Computed values

La2Se3 (Fddd)
functional: r²SCAN+D3(BJ)
ΔHf: -2.25 eV atom⁻¹
measured: La2Se3 (cubic, I-43d): formation enthalpy = -933 kJ/mol (298 K)

Pd3AuInSn (P3m1, #156)
functional: N12
ΔHf: -0.52 eV atom⁻¹

Ti2AlAg (P4/mmm, #123)
functional: r²SCAN
a-axis lattice constant: 2.780 Å
c-axis length: 4.234 Å
density: 5.851 g/cm³
⟨dNN⟩: 2.780 Å
mean nearest-neighbour (NN) distance of aluminum for a coordination number of 12: 2.853 Å
mean nearest-neighbour (NN) distance of silver for a coordination number of 12: 2.853 Å

RbNaMg2Bi2 (P4mm, #99)
functional: TPSS
ΔHf: -0.44 eV atom⁻¹